formula & space group & method & remark & result \\
\hline
NiAl3O4(OH)4 & P-1 & r²SCAN & - & largest site-resolved magnetic moment 0.89 μB; magnetization 0.09 T; energy of the lowest non-ferromagnetic order relative to the ferromagnetic state 1 meV per magnetic atom \\
tetragonal Al$_{8}$Fe$_{4}$Ho & I4/mmm & r²SCAN & 4f moments left out & largest site-resolved magnetic moment 1.99 μB; magnetization 0.43 T; spin polarization ratio at the Fermi energy (absolute value) 45 %; energy of the lowest non-ferromagnetic order relative to the ferromagnetic state 4 meV per magnetic atom \\
trigonal TiKTe$_{2}$ & P$\bar{3}$m1 & r²SCAN & the magnetic order is undecided & largest site-resolved magnetic moment 0.93 μB; magnetization 0.10 T \\
orthorhombic NbFeAgLiO$_{5}$ & Cmc2$_{1}$ & r²SCAN & - & largest site-resolved magnetic moment 3.57 μB; magnetization 0.00 T; energy of the lowest non-ferromagnetic order relative to the ferromagnetic state -391 meV per magnetic atom \\
monoclinic MoGd$_{2}$O$_{5}$ & P2/m & r²SCAN & the magnetic order is undecided & largest site-resolved magnetic moment 6.87 μB; magnetization 0.00 T; energy of the lowest non-ferromagnetic order relative to the ferromagnetic state -3 meV per magnetic atom \\
monoclinic GaRh$_{3}$Co$_{2}$Fe$_{6}$ & P2/m & r²SCAN & - & largest site-resolved magnetic moment 3.23 μB; magnetization 1.84 T; spin polarization ratio at the Fermi energy (absolute value) 44 %; energy of the lowest non-ferromagnetic order relative to the ferromagnetic state 83 meV per magnetic atom \\
MnFe3F10 & C2/m & r²SCAN+U & - & largest site-resolved magnetic moment 4.13 μB; magnetization 0.00 T; energy of the lowest non-ferromagnetic order relative to the ferromagnetic state -81 meV per magnetic atom \\
triclinic MoRuAu$_{2}$O$_{6}$ & P1 & r²SCAN & - & largest site-resolved magnetic moment 1.32 μB; magnetization 0.07 T; spin polarization ratio at the Fermi energy (absolute value) 34 %; energy of the lowest non-ferromagnetic order relative to the ferromagnetic state -48 meV per magnetic atom \\
CaFeRuO4 & Pmmn & r²SCAN+U & - & largest site-resolved magnetic moment 3.86 μB; magnetization 0.00 T; energy of the lowest non-ferromagnetic order relative to the ferromagnetic state -1 meV per magnetic atom \\
LaF & P42/mmc & r²SCAN & - & largest site-resolved magnetic moment 0.05 μB; magnetization 0.07 T; spin polarization ratio at the Fermi energy (absolute value) 7 % \\
tetragonal MnFeO$_{3}$H & I4$_{1}$/a & r²SCAN+U+rVV10 & - & largest site-resolved magnetic moment 4.10 μB; magnetization 0.97 T; energy of the lowest non-ferromagnetic order relative to the ferromagnetic state -199 meV per magnetic atom \\
SrMoO2 & P4/mmm & r²SCAN+U & - & largest site-resolved magnetic moment 1.87 μB; magnetization 0.00 T; energy of the lowest non-ferromagnetic order relative to the ferromagnetic state -458 meV per magnetic atom \\
rhombohedral GaCuLa$_{2}$O$_{6}$ & R32 & r²SCAN+U & - & largest site-resolved magnetic moment 0.88 μB; magnetization 0.00 T; energy of the lowest non-ferromagnetic order relative to the ferromagnetic state -266 meV per magnetic atom \\
tetragonal CuCo$_{2}$Fe & P4/nmm & r²SCAN & - & largest site-resolved magnetic moment 2.97 μB; magnetization 1.66 T; spin polarization ratio at the Fermi energy (absolute value) 49 %; energy of the lowest non-ferromagnetic order relative to the ferromagnetic state 12 meV per magnetic atom \\
ε-Al$_{8}$Fe$_{5}$ & - & r²SCAN & - & largest site-resolved magnetic moment 2.39 μB; magnetization 0.00 T; spin polarization ratio at the Fermi energy (absolute value) 0.00 %; energy of the lowest non-ferromagnetic order relative to the ferromagnetic state -31.1 meV per magnetic atom \\
tetragonal OsBa$_{2}$C$_{2}$ & I4/mmm & r²SCAN & the magnetic order is undecided & largest site-resolved magnetic moment 0.39 μB; magnetization 0.18 T; spin polarization ratio at the Fermi energy (absolute value) 100 % \\
monoclinic Ni$_{2}$YC$_{2}$ & Pm & r²SCAN & the magnetic order is undecided & largest site-resolved magnetic moment 0.91 μB; magnetization 0.12 T; spin polarization ratio at the Fermi energy (absolute value) 36 %; energy of the lowest non-ferromagnetic order relative to the ferromagnetic state 0.0 meV per magnetic atom \\
triclinic CuBiBaF$_{7}$ & P$\bar{1}$ & r²SCAN & the magnetic order is undecided & largest site-resolved magnetic moment 0.76 μB; magnetization 0.00 T; energy of the lowest non-ferromagnetic order relative to the ferromagnetic state -1 meV per magnetic atom \\
MoBr3 & Fddd & r²SCAN+U+rVV10 & - & largest site-resolved magnetic moment 2.32 μB; magnetization 0.00 T; energy of the lowest non-ferromagnetic order relative to the ferromagnetic state -1.6 meV per magnetic atom \\
tetragonal Zr$_{4}$Ca$_{3}$As$_{3}$ & I4/mmm & r²SCAN & - & largest site-resolved magnetic moment 0.07 μB; magnetization 0.00 T; spin polarization ratio at the Fermi energy (absolute value) 0.00 %; energy of the lowest non-ferromagnetic order relative to the ferromagnetic state -54 meV per magnetic atom \\
tetragonal Co$_{8}$Mn$_{4}$Ge$_{3}$P & I4/mmm & r²SCAN & - & largest site-resolved magnetic moment 3.25 μB; magnetization 1.35 T; spin polarization ratio at the Fermi energy (absolute value) 99 %; energy of the lowest non-ferromagnetic order relative to the ferromagnetic state 186 meV per magnetic atom \\
monoclinic MnLaBaF$_{7}$ & P2$_{1}$ & r²SCAN+U & - & largest site-resolved magnetic moment 4.19 μB; magnetization 0.00 T; energy of the lowest non-ferromagnetic order relative to the ferromagnetic state -14 meV per magnetic atom \\
orthorhombic RuFeP$_{3}$ & Pnma & r²SCAN+rVV10 & - & largest site-resolved magnetic moment 0.89 μB; magnetization 0.00 T; spin polarization ratio at the Fermi energy (absolute value) 0.00 %; energy of the lowest non-ferromagnetic order relative to the ferromagnetic state -29 meV per magnetic atom \\
tetragonal AgMg$_{2}$P$_{2}$O$_{8}$ & I4cm & HSE & - & largest site-resolved magnetic moment 0.54 μB; magnetization 0.00 T; energy of the lowest non-ferromagnetic order relative to the ferromagnetic state -59 meV per magnetic atom \\
trigonal FeMnZr & P3m1 & r²SCAN & - & largest site-resolved magnetic moment 3.03 μB; magnetization 0.00 T; spin polarization ratio at the Fermi energy (absolute value) 0.00 %; energy of the lowest non-ferromagnetic order relative to the ferromagnetic state -8 meV per magnetic atom \\
BaLa2MnO6 & P21 & r²SCAN+U & - & largest site-resolved magnetic moment 2.65 μB; magnetization 0.00 T; energy of the lowest non-ferromagnetic order relative to the ferromagnetic state -2 meV per magnetic atom \\
orthorhombic IrCa$_{3}$O$_{5}$ & Pmma & r²SCAN & the magnetic order is undecided & largest site-resolved magnetic moment 0.47 μB; magnetization 0.00 T; spin polarization ratio at the Fermi energy (absolute value) 8 %; energy of the lowest non-ferromagnetic order relative to the ferromagnetic state 0.0 meV per magnetic atom \\
Er6Mn5O18 & P21/c & r²SCAN+U & 4f moments left out; the magnetic order is undecided & largest site-resolved magnetic moment 3.30 μB; magnetization 0.62 T; energy of the lowest non-ferromagnetic order relative to the ferromagnetic state 0.0 meV per magnetic atom \\
orthorhombic NiFeB & Pnma & r²SCAN & - & largest site-resolved magnetic moment 2.64 μB; magnetization 1.20 T; spin polarization ratio at the Fermi energy (absolute value) 45 %; energy of the lowest non-ferromagnetic order relative to the ferromagnetic state 120.9 meV per magnetic atom \\
tetragonal PtIrCoFe & P4$_{2}$/mmc & r²SCAN & - & largest site-resolved magnetic moment 3.33 μB; magnetization 0.00 T; spin polarization ratio at the Fermi energy (absolute value) 0.00 %; energy of the lowest non-ferromagnetic order relative to the ferromagnetic state -59 meV per magnetic atom \\
Fe2GaVO6 & P1 & r²SCAN+U & the magnetic order is undecided & largest site-resolved magnetic moment 3.94 μB; magnetization 0.00 T; energy of the lowest non-ferromagnetic order relative to the ferromagnetic state -137 meV per magnetic atom \\
rhombohedral Co$_{4}$Si$_{3}$ & R3c & r²SCAN & - & largest site-resolved magnetic moment 1.27 μB; magnetization 0.15 T; spin polarization ratio at the Fermi energy (absolute value) 27 % \\